Relaxed structures from a DFT study of Sn on Cd's site at the Te core of the 30° Shockley partial in CdTe (F-43m)

They can include metastable forms and reference structures, such as a clean host or a free molecule. Learned potentials proposed many of the starting structures, and made any amorphous part.

The defect in the dipole's cell (Cd287SnTe288, charge -2), relaxed in r2SCAN:
576
Lattice="24.8616 -22.7179 1.0841 23.4425 22.7179 -1.3517 0 0 18.5481" pbc="T T T"
Cd 33.17 11.867 -0.661
Te 30.511 10.885 -0.551
Cd 17.096 11.767 -0.564
Te 17.136 14.625 -0.558
Te 27.874 7.084 -0.458
Cd 22.476 7.991 -0.459
Cd 30.531 8.058 -0.53
Te 22.48 10.838 -0.495
Cd 25.154 11.8 -0.493
Te 25.187 14.64 -0.466
Cd 19.827 15.555 -0.477
Cd 27.862 15.619 -0.505
Cd 27.941 4.251 -0.363
Te 19.899 18.405 -0.393
Te 27.933 18.453 -0.418
Cd 22.592 19.369 -0.373
Te 30.871 -0.505 -0.132
Cd 25.502 0.464 -0.133
Cd 33.49 0.512 -0.128
Te 14.794 -0.546 0.003
Cd 17.412 0.377 -0.04
Te 28.419 -4.264 0.071
Cd 23.009 -3.318 0.079
Cd 31.1 -3.345 0.106
Te 20.351 -4.262 0.166
Te 36.626 -4.205 0.204
Cd 36.605 -7.086 0.316
Te 17.769 -8.059 0.366
Cd 15.033 -3.275 0.486
Cd 12.414 -7.101 0.631
Cd 39.339 -3.389 0.603
Te 9.732 -8.036 0.739
Te 12.392 -4.304 0.685
Cd 7.172 -3.268 0.863
Te 39.597 -0.51 0.901
Te 47.608 -0.503 0.851
Cd 44.956 0.458 0.911
Te 7.305 -0.434 0.977
Cd 4.656 0.498 1.093
Te 4.876 3.336 1.309
Cd 7.593 4.263 1.302
Cd 39.951 4.368 1.32
Te 12.952 3.417 1.362
Te 7.652 7.117 1.415
Te 39.925 7.171 1.409
Cd 10.358 8.023 1.525
Cd 37.235 0.753 1.562
Te 37.249 3.511 1.632
Cd 34.528 8.12 1.626
Te 34.522 10.931 1.646
Cd 13.071 11.802 1.628
Cd 15.654 4.22 1.694
Te 15.754 7.076 1.704
Te 31.888 7.112 1.784
Cd 18.443 7.98 1.808
Te 18.45 10.835 1.762
Te 26.504 10.865 1.825
Cd 21.131 11.774 1.821
Cd 29.172 11.845 1.771
Te 21.169 14.621 1.841
Te 29.2 14.676 1.806
Te 21.237 3.283 1.92
Cd 31.927 4.289 1.865
Te 23.845 7.07 1.868
Cd 26.513 8.028 1.856
Cd 23.851 15.58 1.856
Te 23.92 18.422 1.938
Cd 26.604 19.4 1.904
Te 29.297 3.291 1.961
Cd 23.904 4.229 1.962
Te 26.866 -0.494 2.19
Te 34.87 -0.503 2.203
Cd 21.483 0.458 2.196
Cd 29.516 0.465 2.172
Te 18.844 -0.504 2.286
Cd 24.403 -18.451 2.436
Te 24.375 -4.262 2.4
Te 32.491 -4.258 2.439
Cd 27.045 -3.327 2.378
Te 21.721 -19.429 2.512
Te 24.473 -15.614 2.527
Cd 27.159 -14.66 2.49
Te 27.175 -11.817 2.524
Cd 29.862 -10.882 2.529
Te 29.848 -8.033 2.494
Cd 24.451 -7.096 2.494
Cd 32.536 -7.116 2.544
Cd 35.188 -3.371 2.489
Cd 19.011 -3.323 2.498
Sn 14.101 0.722 2.528
Cd 19.173 -14.635 2.624
Te 35.238 -11.83 2.604
Cd 21.821 -10.866 2.577
Te 21.78 -8.038 2.566
Te 37.952 -8.045 2.649
Te 19.146 -11.817 2.677
Cd 16.429 -7.163 2.703
Te 16.393 -4.358 2.716
Cd 40.653 -7.156 2.843
Cd 13.765 -10.873 2.858
Te 13.747 -8.063 2.934
Te 40.712 -4.292 2.92
Cd 43.424 -3.374 3.011
Cd 11.226 -3.248 3.046
Cd 8.429 -7.042 3.065
Te 8.514 -4.22 3.154
Te 43.604 -0.523 3.218
Cd 40.986 0.503 3.226
Cd 8.735 0.558 3.235
Te 11.408 -0.417 3.251
Te 3.296 -0.475 3.389
Cd 0.644 0.477 3.444
Te 41.185 3.31 3.623
Te 8.966 3.369 3.623
Cd 38.582 8.101 3.742
Cd 11.728 4.241 3.751
Te 11.69 7.099 3.866
Te 35.893 7.207 3.936
Cd 35.851 4.409 3.964
Cd 14.394 7.973 4.03
Te 14.41 10.842 3.961
Cd 33.165 11.852 3.974
Te 17.131 3.217 4.06
Te 19.794 7.031 4.137
Cd 30.528 8.052 4.104
Te 22.476 10.832 4.143
Te 30.504 10.878 4.085
Cd 17.097 11.764 4.078
Cd 25.149 11.796 4.145
Te 17.136 14.622 4.081
Cd 27.86 15.616 4.129
Te 33.277 3.318 4.191
Cd 19.803 4.174 4.212
Te 27.871 7.082 4.175
Cd 22.468 7.984 4.182
Te 25.185 14.637 4.17
Cd 19.826 15.553 4.161
Te 19.897 18.403 4.243
Te 27.929 18.451 4.21
Te 25.285 3.291 4.288
Cd 27.94 4.249 4.27
Cd 22.591 19.367 4.262
Te 22.866 -0.49 4.514
Te 30.869 -0.504 4.506
Cd 25.515 0.464 4.497
Cd 33.488 0.51 4.511
Cd 17.522 0.425 4.637
Te 25.719 -19.406 4.749
Cd 28.414 -18.444 4.719
Te 28.414 -4.262 4.706
Cd 23.022 -3.318 4.718
Cd 31.095 -3.343 4.742
Cd 20.428 -18.448 4.838
Te 28.491 -15.6 4.806
Cd 23.149 -14.656 4.85
Cd 31.189 -14.667 4.825
Te 31.211 -11.815 4.85
Cd 25.828 -10.875 4.84
Te 25.801 -8.036 4.816
Cd 28.48 -7.105 4.804
Te 20.37 -4.278 4.811
Te 36.624 -4.21 4.841
Te 20.47 -15.619 4.936
Te 23.149 -11.822 4.894
Cd 33.908 -10.897 4.928
Te 33.912 -8.032 4.871
Cd 20.43 -7.103 4.892
Cd 17.804 -10.899 5.011
Te 17.777 -8.086 5.025
Cd 36.602 -7.091 4.953
Te 15.036 -0.809 5.01
Cd 15.095 -3.584 5.127
Te 15.116 -11.805 5.165
Cd 39.337 -3.391 5.239
Cd 12.395 -7.134 5.272
Te 9.715 -8.052 5.378
Te 12.381 -4.331 5.385
Cd 7.171 -3.279 5.472
Te 39.597 -0.512 5.538
Te 47.602 -0.504 5.483
Te 7.331 -0.443 5.535
Cd 44.951 0.458 5.547
Cd 4.678 0.497 5.692
Cd 12.499 0.266 5.86
Te 4.896 3.331 5.942
Cd 7.618 4.251 5.961
Cd 39.95 4.365 5.957
Te 39.924 7.169 6.048
Te 13.022 3.149 6.068
Te 7.658 7.105 6.061
Cd 37.235 0.751 6.2
Cd 10.373 7.984 6.213
Te 37.248 3.509 6.271
Te 15.731 6.947 6.343
Cd 34.527 8.119 6.264
Te 34.521 10.929 6.284
Cd 13.065 11.798 6.268
Cd 15.735 4.046 6.387
Te 31.886 7.112 6.42
Cd 18.398 7.934 6.444
Te 18.435 10.797 6.398
Cd 29.165 11.827 6.41
Te 29.177 14.656 6.445
Te 21.244 3.284 6.548
Cd 31.927 4.289 6.503
Te 23.848 7.07 6.504
Cd 26.517 8.022 6.493
Te 26.498 10.858 6.462
Cd 21.113 11.755 6.458
Te 21.162 14.606 6.477
Cd 23.842 15.574 6.49
Cd 26.602 19.4 6.535
Te 29.296 3.293 6.597
Cd 23.907 4.231 6.592
Te 23.918 18.417 6.572
Te 26.864 -0.49 6.831
Te 34.869 -0.505 6.84
Cd 21.549 0.464 6.839
Cd 29.515 0.467 6.81
Te 18.924 -0.501 6.941
Te 24.379 -4.259 7.044
Cd 27.047 -3.323 7.017
Te 21.717 -19.429 7.148
Cd 24.399 -18.451 7.071
Cd 27.152 -14.657 7.122
Te 29.844 -8.031 7.127
Cd 24.449 -7.093 7.133
Te 32.489 -4.256 7.074
Cd 35.188 -3.373 7.125
Cd 19.015 -3.324 7.124
Te 24.468 -15.613 7.162
Te 27.17 -11.815 7.158
Cd 21.818 -10.865 7.219
Cd 29.856 -10.879 7.16
Te 21.779 -8.038 7.212
Cd 32.532 -7.113 7.174
Cd 19.173 -14.639 7.266
Te 35.242 -11.863 7.255
Te 19.147 -11.823 7.328
Te 37.949 -8.051 7.288
Cd 16.452 -7.207 7.383
Te 16.438 -4.413 7.444
Cd 13.763 -10.875 7.496
Cd 40.65 -7.16 7.481
Te 13.753 -8.067 7.573
Te 40.709 -4.296 7.557
Cd 43.421 -3.376 7.647
Cd 8.404 -7.08 7.709
Cd 11.096 -3.229 7.704
Te 8.433 -4.264 7.794
Te 43.602 -0.525 7.855
Cd 8.657 0.423 7.892
Cd 40.984 0.501 7.864
Te 3.308 -0.474 7.996
Cd 0.651 0.472 8.066
Te 11.241 -0.497 8.19
Te 8.935 3.278 8.274
Te 41.183 3.309 8.26
Cd 11.716 4.012 8.437
Cd 38.582 8.102 8.381
Te 11.709 6.934 8.502
Cd 35.851 4.41 8.603
Te 35.893 7.208 8.574
Cd 14.377 7.93 8.641
Te 14.402 10.804 8.588
Cd 33.172 11.864 8.612
Cd 30.533 8.056 8.743
Te 30.512 10.883 8.723
Cd 17.085 11.746 8.709
Te 17.13 14.607 8.715
Te 17.184 3.209 8.75
Te 33.277 3.319 8.829
Cd 19.836 4.189 8.85
Te 19.802 7.041 8.769
Te 27.876 7.085 8.814
Cd 22.475 7.99 8.817
Te 22.474 10.835 8.779
Cd 25.148 11.795 8.782
Te 25.175 14.634 8.808
Cd 19.819 15.546 8.794
Cd 27.849 15.61 8.769
Te 25.287 3.295 8.924
Cd 27.941 4.253 8.908
Te 19.894 18.398 8.878
Te 27.903 18.443 8.852
Cd 22.587 19.365 8.894
Te 14.868 -0.59 9.069
Te 30.868 -0.5 9.144
Cd 25.528 0.47 9.147
Cd 33.488 0.512 9.147
Te 22.881 -0.487 9.177
Cd 17.45 0.36 9.236
Cd 28.411 -18.446 9.342
Te 28.415 -4.259 9.345
Te 25.718 -19.41 9.379
Te 28.482 -15.602 9.435
Cd 31.175 -14.66 9.45
Cd 28.48 -7.102 9.44
Cd 23.028 -3.317 9.364
Cd 31.095 -3.339 9.377
Cd 20.425 -18.449 9.475
Cd 23.147 -14.656 9.487
Te 23.149 -11.822 9.533
Te 31.205 -11.809 9.48
Cd 25.827 -10.873 9.477
Te 25.801 -8.034 9.454
Te 33.91 -8.023 9.502
Cd 20.435 -7.088 9.537
Te 20.374 -4.265 9.457
Te 36.624 -4.209 9.478
Te 20.47 -15.62 9.578
Cd 33.9 -10.883 9.55
Cd 36.603 -7.091 9.591
Cd 17.81 -10.909 9.669
Te 17.792 -8.096 9.708
Cd 15.056 -3.276 9.71
Te 15.118 -11.804 9.804
Cd 12.418 -7.095 9.906
Cd 39.338 -3.392 9.877
Te 9.736 -8.04 10.013
Te 12.404 -4.299 9.998
Cd 7.14 -3.283 10.126
Te 47.609 -0.506 10.112
Te 39.599 -0.513 10.178
Te 7.239 -0.45 10.223
Cd 44.957 0.453 10.18
Cd 4.603 0.501 10.346
Te 4.871 3.334 10.577
Cd 7.591 4.262 10.566
Cd 39.952 4.367 10.596
Te 7.648 7.114 10.68
Te 39.926 7.171 10.686
Cd 37.238 0.753 10.839
Te 13.11 3.157 10.823
Cd 10.367 7.988 10.768
Te 37.249 3.512 10.909
Cd 34.53 8.127 10.902
Te 34.527 10.938 10.922
Cd 13.069 11.785 10.895
Cd 15.761 4.16 11.014
Te 15.754 7.026 10.983
Te 18.442 10.821 11.036
Cd 29.169 11.832 11.046
Cd 31.928 4.293 11.14
Te 23.849 7.072 11.142
Te 31.891 7.116 11.059
Cd 18.433 7.965 11.079
Cd 26.517 8.025 11.131
Te 26.501 10.861 11.099
Cd 21.122 11.768 11.095
Te 21.16 14.616 11.115
Te 29.183 14.661 11.08
Cd 23.84 15.576 11.13
Te 21.249 3.293 11.195
Te 29.297 3.296 11.235
Cd 23.916 4.232 11.233
Te 23.905 18.418 11.211
Cd 26.586 19.4 11.178
Cd 13.633 0.302 11.364
Te 26.871 -0.489 11.478
Te 34.87 -0.501 11.477
Cd 21.505 0.469 11.469
Cd 29.52 0.47 11.453
Te 18.869 -0.494 11.563
Cd 24.396 -18.452 11.701
Te 24.384 -4.26 11.688
Te 32.489 -4.249 11.709
Cd 27.052 -3.323 11.658
Te 21.716 -19.434 11.783
Te 24.468 -15.615 11.797
Cd 27.151 -14.656 11.755
Te 27.169 -11.814 11.792
Cd 29.854 -10.876 11.793
Te 29.844 -8.028 11.763
Cd 24.456 -7.093 11.776
Cd 32.529 -7.105 11.806
Cd 35.188 -3.368 11.761
Cd 19.011 -3.315 11.771
Cd 19.176 -14.641 11.911
Te 35.241 -11.861 11.864
Cd 21.823 -10.864 11.859
Te 37.951 -8.06 11.92
Te 21.787 -8.036 11.853
Te 19.154 -11.824 11.983
Cd 16.422 -7.106 11.999
Te 16.378 -4.296 11.999
Cd 13.77 -10.863 12.133
Cd 40.651 -7.165 12.115
Te 13.754 -8.052 12.21
Te 40.712 -4.3 12.193
Cd 8.412 -7.076 12.337
Cd 43.425 -3.378 12.285
Cd 11.126 -3.278 12.334
Te 8.444 -4.257 12.428
Te 43.61 -0.527 12.492
Cd 8.576 0.547 12.52
Cd 40.992 0.501 12.5
Te 11.183 -0.472 12.626
Te 3.277 -0.476 12.66
Cd 0.626 0.473 12.714
Te 41.187 3.308 12.897
Te 8.935 3.357 12.893
Cd 11.704 4.203 13.039
Cd 38.586 8.11 13.017
Te 11.687 7.068 13.115
Cd 35.852 4.416 13.239
Te 35.896 7.214 13.211
Te 14.407 10.828 13.23
Cd 33.176 11.871 13.249
Cd 14.389 7.956 13.294
Te 17.191 3.282 13.392
Te 19.808 7.063 13.414
Cd 30.534 8.059 13.38
Te 22.479 10.844 13.417
Te 30.516 10.887 13.359
Cd 17.093 11.758 13.351
Cd 25.153 11.801 13.419
Te 17.134 14.617 13.355
Te 25.18 14.64 13.445
Cd 19.824 15.551 13.436
Cd 27.855 15.615 13.405
Te 33.279 3.322 13.466
Cd 19.863 4.216 13.501
Cd 27.943 4.252 13.547
Te 27.878 7.086 13.45
Cd 22.484 8.001 13.457
Te 19.897 18.402 13.52
Te 27.905 18.448 13.486
Cd 22.59 19.367 13.542
Te 25.287 3.295 13.566
Te 22.855 -0.482 13.805
Te 30.873 -0.5 13.785
Cd 25.507 0.467 13.781
Cd 33.492 0.515 13.787
Te 14.896 -0.485 13.896
Cd 17.521 0.484 13.869
Te 25.703 -19.409 14.015
Cd 28.392 -18.438 13.973
Te 28.419 -4.26 13.985
Cd 23.02 -3.312 13.998
Cd 31.099 -3.339 14.018
Cd 20.431 -18.455 14.114
Te 28.48 -15.596 14.07
Cd 23.154 -14.658 14.126
Cd 31.175 -14.657 14.08
Te 31.205 -11.805 14.111
Cd 25.834 -10.877 14.117
Te 25.809 -8.038 14.094
Te 33.91 -8.016 14.129
Cd 28.486 -7.103 14.08
Te 20.364 -4.263 14.092
Te 36.626 -4.207 14.111
Te 20.477 -15.626 14.217
Te 23.156 -11.824 14.171
Cd 33.897 -10.876 14.161
Cd 20.431 -7.089 14.17
Cd 36.605 -7.088 14.219
Cd 17.799 -10.858 14.296
Te 17.767 -8.041 14.317
Cd 15.023 -3.268 14.298
Te 15.121 -11.795 14.44
Cd 12.417 -7.092 14.541
Cd 39.34 -3.391 14.511
Te 9.736 -8.031 14.649
Te 12.395 -4.286 14.644
Cd 7.142 -3.28 14.755
Te 39.6 -0.512 14.811
Te 47.608 -0.506 14.768
Cd 44.956 0.453 14.824
Te 7.258 -0.446 14.851
Cd 4.618 0.503 14.986
Cd 12.432 0.356 15.122
Te 4.854 3.338 15.204
Cd 7.566 4.273 15.205
Cd 39.954 4.369 15.231
Te 7.64 7.126 15.316
Te 39.928 7.173 15.322
Te 12.984 3.219 15.377
Cd 10.335 8.063 15.401
Cd 37.24 0.755 15.473
Te 37.251 3.513 15.544
Cd 34.53 8.132 15.538
Cd 13.069 11.813 15.53
Te 15.726 6.972 15.625
Te 34.529 10.943 15.559
Cd 15.708 4.075 15.68
Te 31.891 7.118 15.696
Cd 18.398 7.944 15.722
Te 18.437 10.807 15.675
Te 26.502 10.861 15.735
Cd 21.116 11.76 15.734
Cd 29.17 11.832 15.682
Te 29.183 14.661 15.716
Te 21.249 3.293 15.843
Cd 31.928 4.295 15.777
Te 23.853 7.072 15.779
Cd 26.52 8.025 15.768
Te 21.164 14.611 15.754
Cd 23.845 15.577 15.769
Cd 26.606 19.402 15.823
Te 29.297 3.296 15.874
Cd 23.916 4.232 15.875
Te 23.92 18.42 15.852
Te 26.861 -0.49 16.109
Te 34.874 -0.502 16.114
Cd 21.495 0.467 16.111
Cd 29.513 0.469 16.088
Te 18.851 -0.483 16.199
Cd 24.4 -18.452 16.346
Te 24.379 -4.26 16.319
Te 32.493 -4.255 16.348
Cd 27.048 -3.324 16.294
Te 21.72 -19.434 16.424
Te 24.473 -15.615 16.438
Cd 27.158 -14.659 16.399
Te 27.177 -11.817 16.433
Cd 29.863 -10.879 16.434
Te 29.85 -8.031 16.402
Cd 24.455 -7.094 16.409
Cd 32.538 -7.113 16.445
Cd 35.192 -3.371 16.397
Cd 18.983 -3.313 16.392
Cd 19.176 -14.633 16.539
Te 35.231 -11.801 16.496
Cd 21.825 -10.863 16.493
Te 21.784 -8.036 16.484
Te 19.151 -11.815 16.595
Te 37.952 -8.037 16.556
Cd 16.412 -7.052 16.624
Te 16.336 -4.242 16.633
Cd 13.771 -10.854 16.767
Te 13.757 -8.043 16.843
Cd 40.654 -7.153 16.753
Te 40.712 -4.29 16.83
Cd 43.424 -3.374 16.923
Cd 11.082 -3.192 16.94
Cd 8.41 -7.073 16.977
Te 8.433 -4.256 17.063
Te 43.604 -0.523 17.133
Cd 40.987 0.503 17.137
Cd 8.67 0.438 17.153
Te 3.308 -0.473 17.311
Cd 0.652 0.473 17.358
Te 11.252 -0.474 17.469
Te 8.875 3.308 17.513
Te 41.187 3.311 17.534
Cd 11.57 4.268 17.594
Te 11.665 7.128 17.724
Cd 38.584 8.108 17.652
Te 35.895 7.211 17.846
Cd 35.852 4.413 17.874
Cd 14.378 7.98 17.91
Te 14.406 10.849 17.86
Te 17.155 3.225 18.04
Te 19.801 7.045 18.044
Te 33.279 3.32 18.101
Cd 19.816 4.192 18.134
Te 25.286 3.292 18.206
Te 22.85 -0.488 18.439
Cd 28.408 -18.443 18.625
Te 25.715 -19.408 18.658
Te 28.488 -15.599 18.715
Cd 31.183 -14.657 18.729
Te 25.807 -8.038 18.728
Cd 28.487 -7.107 18.717
Cd 20.43 -18.449 18.75
Te 20.475 -15.62 18.847
Cd 23.154 -14.658 18.763
Te 23.156 -11.824 18.805
Te 31.21 -11.806 18.757
Cd 25.835 -10.877 18.753
Cd 33.902 -10.876 18.826
Te 33.912 -8.016 18.777
Cd 20.428 -7.087 18.802
Cd 17.8 -10.875 18.915
Te 15.118 -11.797 19.073
